{"formula": "La2SF4", "sg": "P4_2/mnm, tetragonal", "xc": "DFT-r2SCAN", "average Bader volume per La atom [Å3]": 17.9, "average Bader volume per S atom [Å3]": 26.3, "average Bader volume per F atom [Å3]": 12.4}
{"formula": "K2Li2TiS4", "sg": "P4_2/mcm, tetragonal", "xc": "DFT-r2SCAN", "average Bader volume per K atom [Å3]": 22.9, "average Bader volume per Li atom [Å3]": 3.5, "average Bader volume per Ti atom [Å3]": 9.9, "average Bader volume per S atom [Å3]": 38.6}
{"formula": "BaMg5Si3", "sg": "Cmcm, orthorhombic", "xc": "DFT-r2SCAN", "average Bader volume per Ba atom [Å3]": 30.1, "average Bader volume per Mg atom [Å3]": 7.2, "average Bader volume per Si atom [Å3]": 47.3}
{"formula": "Sr2NiGa3Ge4", "sg": "P-4m2", "xc": "DFT-r2SCAN", "average Bader volume per Sr atom [Å3]": 19.0, "average Bader volume per Ni atom [Å3]": 17.2, "average Bader volume per Ga atom [Å3]": 18.7, "average Bader volume per Ge atom [Å3]": 23.1}
{"formula": "ZrAgZnIn", "sg": "Pmmm, orthorhombic", "xc": "DFT-r2SCAN", "average Bader volume per Zr atom [Å3]": 15.9, "average Bader volume per Ag atom [Å3]": 21.1, "average Bader volume per Zn atom [Å3]": 17.7, "average Bader volume per In atom [Å3]": 21.7}
{"formula": "Ca6La2Mn7CrO24", "sg": "P-1, triclinic", "xc": "r²SCAN+U", "average Bader volume per Ca atom [Å3]": 11.2, "average Bader volume per La atom [Å3]": 16.1, "average Bader volume per Mn atom [Å3]": 6.6, "average Bader volume per Cr atom [Å3]": 7.4, "average Bader volume per O atom [Å3]": 11.6}
{"formula": "KHg5Cl11", "sg": "C2/m, monoclinic", "xc": "r²SCAN+rVV10", "average Bader volume per K atom [Å3]": 22.8, "average Bader volume per Hg atom [Å3]": 21.8, "average Bader volume per Cl atom [Å3]": 29.0}
{"formula": "TlGdTe2", "sg": "R-3m, rhombohedral", "xc": "r²SCAN+rVV10", "average Bader volume per Tl atom [Å3]": 32.0, "average Bader volume per Gd atom [Å3]": 19.0, "average Bader volume per Te atom [Å3]": 43.7}
{"formula": "SrCa14La", "sg": "P4/mmm", "xc": "DFT-r2SCAN", "average Bader volume per Sr atom [Å3]": 32.8, "average Bader volume per Ca atom [Å3]": 39.4, "average Bader volume per La atom [Å3]": 117.2}
{"formula": "Nb2Pd9Te", "sg": "P4/mmm, tetragonal", "xc": "DFT-r2SCAN", "average Bader volume per Nb atom [Å3]": 12.7, "average Bader volume per Pd atom [Å3]": 16.1, "average Bader volume per Te atom [Å3]": 21.3}
{"formula": "B19 ZrPd", "xc": "DFT-r2SCAN", "average Bader volume per Zr atom [Å3]": 14.8, "average Bader volume per Pd atom [Å3]": 21.8}
{"formula": "TaPtS5", "sg": "Cmcm, orthorhombic", "xc": "r²SCAN+rVV10", "average Bader volume per Pt atom [Å3]": 15.7, "average Bader volume per Ta atom [Å3]": 11.3, "average Bader volume per S atom [Å3]": 22.2}
{"formula": "Sr3Al2TaO9", "sg": "P-3m1", "xc": "DFT-r2SCAN", "average Bader volume per Sr atom [Å3]": 15.1, "average Bader volume per Al atom [Å3]": 3.2, "average Bader volume per Ta atom [Å3]": 8.6, "average Bader volume per O atom [Å3]": 12.6}
{"formula": "Y3CoZn2", "sg": "Pnma, orthorhombic", "xc": "DFT-r2SCAN", "average Bader volume per Y atom [Å3]": 17.9, "average Bader volume per Co atom [Å3]": 26.1, "average Bader volume per Zn atom [Å3]": 25.9}
{"formula": "HgSO4·3H2O", "sg": "Cc, monoclinic", "xc": "r²SCAN+rVV10", "average Bader volume per Hg atom [Å3]": 19.4, "average Bader volume per H atom [Å3]": 1.6, "average Bader volume per S atom [Å3]": 3.6, "average Bader volume per O atom [Å3]": 16.4}
{"formula": "Ca4NiSn8", "sg": "Pmm2, orthorhombic", "xc": "DFT-r2SCAN", "average Bader volume per Ca atom [Å3]": 14.9, "average Bader volume per Ni atom [Å3]": 17.5, "average Bader volume per Sn atom [Å3]": 32.9}
{"formula": "C28H28N2O8", "sg": "P-1, triclinic", "xc": "r²SCAN+rVV10", "average Bader volume per C atom [Å3]": 9.8, "average Bader volume per H atom [Å3]": 5.8, "average Bader volume per O atom [Å3]": 16.9, "average Bader volume per N atom [Å3]": 12.0}
{"formula": "RbTlCaI4", "sg": "I4mm, tetragonal", "xc": "r²SCAN+rVV10", "average Bader volume per Rb atom [Å3]": 32.3, "average Bader volume per Tl atom [Å3]": 38.8, "average Bader volume per Ca atom [Å3]": 13.7, "average Bader volume per I atom [Å3]": 55.5}
{"formula": "Gd6UO12", "sg": "R-3, rhombohedral", "xc": "DFT-r2SCAN", "average Bader volume per Gd atom [Å3]": 14.7, "average Bader volume per U atom [Å3]": 14.5, "average Bader volume per O atom [Å3]": 14.7}
{"formula": "MnGe", "sg": "P63/mmc", "xc": "DFT-r2SCAN", "average Bader volume per Mn atom [Å3]": 12.3, "average Bader volume per Ge atom [Å3]": 20.3}
{"formula": "Zr3Ir7Si4", "sg": "C2/m, monoclinic", "xc": "DFT-r2SCAN", "average Bader volume per Zr atom [Å3]": 12.7, "average Bader volume per Ir atom [Å3]": 19.7, "average Bader volume per Si atom [Å3]": 9.7}
{"formula": "Hf4CuSi4", "sg": "C2/m, monoclinic", "xc": "DFT-r2SCAN", "average Bader volume per Hf atom [Å3]": 14.6, "average Bader volume per Cu atom [Å3]": 14.2, "average Bader volume per Si atom [Å3]": 18.6}
{"formula": "Li2Sc2NpS6", "sg": "C2/m, monoclinic", "xc": "DFT-r2SCAN", "average Bader volume per Li atom [Å3]": 3.9, "average Bader volume per Sc atom [Å3]": 10.1, "average Bader volume per Np atom [Å3]": 18.5, "average Bader volume per S atom [Å3]": 30.3}
{"formula": "Zr2CSe", "sg": "R3m, rhombohedral", "xc": "DFT-r2SCAN", "average Bader volume per Zr atom [Å3]": 13.4, "average Bader volume per C atom [Å3]": 15.2, "average Bader volume per Se atom [Å3]": 23.8}
{"formula": "TaCoRuPt", "sg": "Pmmm", "xc": "DFT-r2SCAN", "average Bader volume per Ta atom [Å3]": 12.2, "average Bader volume per Co atom [Å3]": 11.1, "average Bader volume per Ru atom [Å3]": 15.4, "average Bader volume per Pt atom [Å3]": 18.0}
{"formula": "RbBaPaO4", "sg": "I4mm, tetragonal", "xc": "DFT-r2SCAN", "average Bader volume per Rb atom [Å3]": 25.0, "average Bader volume per Ba atom [Å3]": 26.8, "average Bader volume per Pa atom [Å3]": 15.5, "average Bader volume per O atom [Å3]": 16.7}
{"formula": "BaMgSn3", "sg": "I4mm, tetragonal", "xc": "DFT-r2SCAN", "average Bader volume per Ba atom [Å3]": 30.7, "average Bader volume per Mg atom [Å3]": 8.4, "average Bader volume per Sn atom [Å3]": 38.8}
{"formula": "C7H14Ag2N4S2", "sg": "P-1", "xc": "r²SCAN+rVV10", "average Bader volume per Ag atom [Å3]": 21.7, "average Bader volume per C atom [Å3]": 8.7, "average Bader volume per N atom [Å3]": 15.8, "average Bader volume per H atom [Å3]": 5.8, "average Bader volume per S atom [Å3]": 26.0}
{"formula": "HgNiO2", "sg": "R-3m", "xc": "r²SCAN+U", "average Bader volume per Hg atom [Å3]": 19.7, "average Bader volume per Ni atom [Å3]": 9.0, "average Bader volume per O atom [Å3]": 11.5}
{"formula": "face-centered cubic elemental tin", "xc": "DFT-r2SCAN", "average Bader volume per Sn atom [Å3]": 27.3}
{"formula": "Bi2Cu2ScO4Te2", "sg": "I4/mmm, tetragonal", "xc": "r²SCAN+rVV10", "average Bader volume per Bi atom [Å3]": 20.2, "average Bader volume per Cu atom [Å3]": 13.3, "average Bader volume per Sc atom [Å3]": 8.8, "average Bader volume per O atom [Å3]": 13.0, "average Bader volume per Te atom [Å3]": 31.3}
{"formula": "SrHgCl6", "sg": "P-1, triclinic", "xc": "r²SCAN+rVV10", "average Bader volume per Sr atom [Å3]": 18.5, "average Bader volume per Hg atom [Å3]": 22.6, "average Bader volume per Cl atom [Å3]": 30.7}